Calculated properties

r2SCAN with a full core hole run on InGaZnO₄ in a low-density amorphous state at 4.75 g/cm³, O atom (neighbours Ga at 1.80 Å (which has 4 O), Zn at 1.90 Å (4 O), Zn at 2.01 Å (4 O); 1.72 Å from the defect) at an O vacancy (charge +2; the missing O was bonded to 1 In, 1 Ga and 1 Zn; nearest metals Zn at 1.7 Å, In at 2.3 Å, Ga at 2.3 Å, Ga at 3.3 Å and Zn at 3.5 Å), 1 eV line broadening, absolute energy scale set by the measured peak of ZnO (remark: such values missed their lab check; a learned potential made the glass) finished: rising-edge energy at 0.25 Mb in the O K-edge absorption spectrum = 531.87 eV, O K-edge XAS centroid (528–548 eV) = 538.57 eV, energy of the sole O K-edge XANES peak = 534.8 eV
LAK with a full core hole on r2SCAN geometries run on Ga₂O₃ in the amorphous state, O atom (neighbours Ga at 1.84 Å (which has 4 O), Ga at 1.87 Å (4 O), Ga at 2.08 Å (5 O); 3.33 Å from the defect) at an O vacancy (charge +2; the missing O was bonded to 3 Ga; nearest metals Ga at 2.2 Å, Ga at 2.3 Å, Ga at 2.7 Å, Ga at 3.3 Å and Ga at 3.8 Å), 1 eV line broadening, absolute energy scale set by the measured peak of ZnO (remark: such values missed their lab check; a learned potential made the glass) finished: rising-edge energy at 0.25 Mb in the O K-edge absorption spectrum = 532.45 eV, O K-edge XAS centroid (528–548 eV) = 538.66 eV, 1st peak energy in O K-XANES (of 2 peaks) = 534.4 eV, O K-edge XAS peak position (peak 2 of 2) = 540.7 eV
r2SCAN with a full core hole run on amorphous indium zinc oxide with an atomic In:Zn ratio of 1:3, O atom (neighbours Zn at 1.94 Å (which has 5 O), Zn at 1.99 Å (4 O), Zn at 2.00 Å (4 O), Zn at 2.01 Å (4 O)), undefected host, quenched structure no. 3, broadening width 1 eV, energies corrected to reproduce the experimental peak in ZnO (remark: such values missed their lab check; a learned potential made the glass) finished: rising-edge energy at 0.25 Mb in the O K-edge absorption spectrum = 532.27 eV, O K-edge XAS centroid (528–548 eV) = 538.42 eV, 1st peak energy in O K-XANES (of 3 peaks) = 534.9 eV, O K-edge XAS peak position (peak 2 of 3) = 536.2 eV, O K-edge absorption peak energy (3rd of 3 peaks) = 543.2 eV
LAK with a full core hole on r2SCAN geometries run on amorphous In-Ga-Zn oxide (In:Ga:Zn = 3:1:1), O atom (neighbours Ga at 1.91 Å (which has 5 O), Ga at 2.08 Å (5 O), In at 2.18 Å (6 O), In at 2.19 Å (6 O)), defect-free, quenched sample 1, 1 eV broadening, energy scale calibrated to ZnO's measured peak (remark: such values missed their lab check; a learned potential made the glass) finished: rising-edge energy at 0.25 Mb in the O K-edge absorption spectrum = 532.59 eV, O K-edge XAS centroid (528–548 eV) = 538.49 eV, 1st peak energy in O K-XANES (of 2 peaks) = 534.5 eV, O K-edge XAS peak position (peak 2 of 2) = 539.0 eV
r2SCAN with a full core hole run on amorphous In-Ga-Zn-O (In:Ga:Zn = 1:1:2), hydroxyl's O at interstitial H (charge +1) (remark: such values missed their lab check; a learned potential made the glass; some sites include a lasting rearrangement of the glass) finished: mean O K-edge absorption onset over 16 sites (cross-section threshold 0.25 Mb, 1 eV broadening, calibrated to the measured ZnO peak) = 533.57 eV, lowest site-resolved O K-edge NEXAFS onset (16 sites, threshold of 0.25 Mb, spectra broadened by 1 eV and calibrated to the experimental peak of ZnO) = 532.88 eV, O K-edge XAS leading-edge position at a cross section of 0.25 Mb, maximum over 16 absorbing sites, with 1 eV broadening and energies calibrated to the measured ZnO peak = 534.38 eV, standard deviation (1σ) of the O K-edge absorption onset over 16 sites = 0.44 eV, site-averaged oxygen K-edge X-ray absorption onset for the 3 atoms bound to 1 gallium and 1 zinc (taken at 0.25 Mb after 1 eV broadening and calibration to the experimental peak of ZnO) = 533.74 eV, site-averaged oxygen K-edge X-ray absorption onset for the 4 atoms bound to 2 indium and 1 zinc (taken at 0.25 Mb after 1 eV broadening and calibration to the experimental peak of ZnO) = 533.23 eV
LAK with a full core hole on r2SCAN geometries run on amorphous indium gallium oxide with an atomic In:Ga ratio of 1:1, O atom (neighbours In at 2.05 Å (which has 5 O), In at 2.09 Å (6 O), In at 2.09 Å (6 O)), defect-free quenched model 2 in its rearranged, lower-energy state, convolved with a 1 eV broadening function, energy axis calibrated on the observed ZnO peak (remark: such values missed their lab check; a learned potential made the glass) finished: rising-edge energy at 0.25 Mb in the O K-edge absorption spectrum = 531.23 eV, O K-edge XAS centroid (528–548 eV) = 538.24 eV, 1st peak energy in O K-XANES (of 3 peaks) = 533.2 eV, O K-edge XAS peak position (peak 2 of 3) = 537.1 eV, O K-edge absorption peak energy (3rd of 3 peaks) = 539.9 eV
LAK with a full core hole on r2SCAN geometries run on amorphous In-Ga-Zn oxide (In:Ga:Zn = 4:2:3), random O atom, defect-free (remark: such values missed their lab check; a learned potential made the glass) finished: mean O K-edge absorption onset over 32 sites (cross-section threshold 0.25 Mb, 1 eV broadening, calibrated to the measured ZnO peak) = 531.80 eV, lowest site-resolved O K-edge NEXAFS onset (32 sites, threshold of 0.25 Mb, spectra broadened by 1 eV and calibrated to the experimental peak of ZnO) = 531.07 eV, O K-edge XAS leading-edge position at a cross section of 0.25 Mb, maximum over 32 absorbing sites, with 1 eV broadening and energies calibrated to the measured ZnO peak = 532.85 eV, standard deviation (1σ) of the O K-edge absorption onset over 32 sites = 0.50 eV, photon energy at which the O K-edge absorption cross-section rises to 0.25 Mb (mean of the 3 sites where the absorber is bonded to 2 In, 1 Ga and 1 Zn, 1 eV broadening, calibrated on the experimental ZnO peak) = 531.96 eV, site-averaged oxygen K-edge X-ray absorption onset for the 3 atoms bound to 2 indium and 1 zinc (taken at 0.25 Mb after 1 eV broadening and calibration to the experimental peak of ZnO) = 531.37 eV
LAK with a full core hole on r2SCAN geometries run on amorphous In-Ga-Zn-O (In:Ga:Zn = 3:1:2), O atom (neighbours Zn at 1.92 Å (which has 4 O), Zn at 1.97 Å (4 O), Zn at 2.06 Å (5 O), In at 2.14 Å (5 O)), undefected host, quenched structure no. 3, broadening width 1 eV, energies corrected to reproduce the experimental peak in ZnO (remark: such values missed their lab check; a learned potential made the glass) finished: rising-edge energy at 0.25 Mb in the O K-edge absorption spectrum = 532.04 eV, O K-edge XAS centroid (528–548 eV) = 538.62 eV, 1st peak energy in O K-XANES (of 2 peaks) = 534.3 eV, O K-edge XAS peak position (peak 2 of 2) = 541.7 eV
r2SCAN with a full core hole run on amorphous In-Ga-Zn-O (In:Ga:Zn = 1:3:2), random O atom, pristine structure (remark: such values missed their lab check; a learned potential made the glass) finished: site-averaged oxygen K-edge X-ray absorption onset for the 3 atoms bound to 2 indium and 1 gallium (taken at 0.25 Mb after 1 eV broadening and calibration to the experimental peak of ZnO) = 531.45 eV, photon energy at which the O K-edge absorption cross-section rises to 0.25 Mb (mean of the 3 sites where the absorber is bonded to 1 In, 1 Ga and 1 Zn, 1 eV broadening, calibrated on the experimental ZnO peak) = 531.96 eV, O K-edge XAS centroid (528–548 eV, 1 eV broadening, calibrated to the measured ZnO peak, averaged over 32 sites) = 538.66 eV, O K-edge XANES centroid energy (min. of 32 sites, range 528–548 eV, broadening 1 eV, calibrated to the expt. ZnO peak) = 538.20 eV, O K-edge NEXAFS centroid position over 528–548 eV, highest among 32 sites, after broadening by 1 eV and aligning to the peak measured for ZnO = 539.36 eV, 1σ of the O K-edge XANES centroid (N = 32 sites) = 0.27 eV
LAK with a full core hole on r2SCAN geometries run on In₂O₃ in the amorphous state, O atom (neighbours In at 2.09 Å (which has 6 O), In at 2.15 Å (5 O), In at 2.17 Å (5 O), In at 2.22 Å (6 O)), undefected host, quenched structure no. 4, broadening width 1 eV, energies corrected to reproduce the experimental peak in ZnO (remark: such values missed their lab check; a learned potential made the glass) finished: rising-edge energy at 0.25 Mb in the O K-edge absorption spectrum = 531.55 eV, O K-edge XAS centroid (528–548 eV) = 538.49 eV, 1st peak energy in O K-XANES (of 3 peaks) = 533.1 eV, O K-edge XAS peak position (peak 2 of 3) = 535.2 eV, O K-edge absorption peak energy (3rd of 3 peaks) = 537.9 eV
r2SCAN with a full core hole run on amorphous In-Ga-Zn oxide (In:Ga:Zn = 1:2:1), O atom (of those within 4 Å) whose 1s level changes most at an O vacancy (charge +2) (remark: such values missed their lab check; a learned potential made the glass; some sites include a lasting rearrangement of the glass) finished: mean O K-edge absorption onset over 16 sites (cross-section threshold 0.25 Mb, 1 eV broadening, calibrated to the measured ZnO peak) = 532.18 eV, lowest site-resolved O K-edge NEXAFS onset (16 sites, threshold of 0.25 Mb, spectra broadened by 1 eV and calibrated to the experimental peak of ZnO) = 531.54 eV, O K-edge XAS leading-edge position at a cross section of 0.25 Mb, maximum over 16 absorbing sites, with 1 eV broadening and energies calibrated to the measured ZnO peak = 532.93 eV, standard deviation (1σ) of the O K-edge absorption onset over 16 sites = 0.43 eV, O K-edge XAS centroid (528–548 eV, 1 eV broadening, calibrated to the measured ZnO peak, averaged over 16 sites) = 538.57 eV, O K-edge XANES centroid energy (min. of 16 sites, range 528–548 eV, broadening 1 eV, calibrated to the expt. ZnO peak) = 538.17 eV
r2SCAN with half a core hole run on amorphous In-Ga-Zn oxide (In:Ga:Zn = 2:1:1), O atom (neighbours Ga at 1.89 Å (which has 5 O), Ga at 1.94 Å (5 O), In at 2.05 Å (6 O)), defect-free, quenched sample 4, 1 eV broadening, energy scale calibrated to ZnO's measured peak (remark: such values missed their lab check; a learned potential made the glass) finished: rising-edge energy at 0.25 Mb in the O K-edge absorption spectrum = 532.10 eV, O K-edge XAS centroid (528–548 eV) = 539.54 eV, 1st peak energy in O K-XANES (of 3 peaks) = 534.3 eV, O K-edge XAS peak position (peak 2 of 3) = 541.8 eV, O K-edge absorption peak energy (3rd of 3 peaks) = 545.1 eV
r2SCAN with a full core hole run on amorphous indium gallium oxide with an atomic In:Ga ratio of 3:1, O atom (neighbours In at 2.12 Å (which has 5 O), In at 2.17 Å (6 O), In at 2.17 Å (5 O)), undefected host, quenched structure no. 3, broadening width 1 eV, energies corrected to reproduce the experimental peak in ZnO (remark: such values missed their lab check; a learned potential made the glass) finished: rising-edge energy at 0.25 Mb in the O K-edge absorption spectrum = 531.42 eV, O K-edge XAS centroid (528–548 eV) = 537.99 eV, 1st peak energy in O K-XANES (of 3 peaks) = 533.0 eV, O K-edge XAS peak position (peak 2 of 3) = 535.7 eV, O K-edge absorption peak energy (3rd of 3 peaks) = 538.7 eV
r2SCAN with a full core hole run on amorphous In-Ga-Zn-O (In:Ga:Zn = 5:1:6), O atom (neighbours In at 2.06 Å (which has 4 O), Zn at 2.10 Å (4 O), In at 2.19 Å (6 O), In at 2.32 Å (5 O)), undefected host, quenched structure no. 4, broadening width 1 eV, energies corrected to reproduce the experimental peak in ZnO (remark: such values missed their lab check; a learned potential made the glass) finished: rising-edge energy at 0.25 Mb in the O K-edge absorption spectrum = 531.07 eV, O K-edge XAS centroid (528–548 eV) = 538.31 eV, 1st peak energy in O K-XANES (of 2 peaks) = 532.9 eV, O K-edge XAS peak position (peak 2 of 2) = 538.2 eV
LAK with a full core hole on r2SCAN geometries run on amorphous In-Ga-Zn oxide (In:Ga:Zn = 1:3:6), O atom (neighbours Ga at 1.83 Å (which has 4 O), Zn at 1.89 Å (4 O), Zn at 1.95 Å (4 O)), defect-free, quenched sample 2, 1 eV broadening, energy scale calibrated to ZnO's measured peak (remark: such values missed their lab check; a learned potential made the glass) finished: rising-edge energy at 0.25 Mb in the O K-edge absorption spectrum = 532.27 eV, O K-edge XAS centroid (528–548 eV) = 538.64 eV, 1st peak energy in O K-XANES (of 3 peaks) = 534.5 eV, O K-edge XAS peak position (peak 2 of 3) = 538.0 eV, O K-edge absorption peak energy (3rd of 3 peaks) = 547.1 eV
r2SCAN with half a core hole run on amorphous In-Ga-Zn-O (In:Ga:Zn = 4:1:1), O atom (neighbours In at 2.00 Å (which has 5 O), In at 2.06 Å (6 O), In at 2.19 Å (5 O)), undefected host, quenched structure no. 3, broadening width 1 eV, energies corrected to reproduce the experimental peak in ZnO (remark: such values missed their lab check; a learned potential made the glass) finished: rising-edge energy at 0.25 Mb in the O K-edge absorption spectrum = 531.01 eV, O K-edge XAS centroid (528–548 eV) = 538.59 eV, 1st peak energy in O K-XANES (of 5 peaks) = 532.6 eV, O K-edge XAS peak position (peak 2 of 5) = 535.9 eV, O K-edge absorption peak energy (3rd of 5 peaks) = 538.9 eV, location of the 4th of 5 maxima in the O K-edge absorption cross-section = 542.4 eV